PbTe2Zn (space group #160), (0001) biaxial strain, ε = -2%
functional: r2SCAN+D3(BJ)
theoretical energy band gap: 0.95 eV